First-principles data

Within PW91, a (110) film of TaNbC2 (about 11 Å thick ({100} on the underlying cubic axes), with Ti for the outermost Nb) is found to have a work function of 3.63 eV.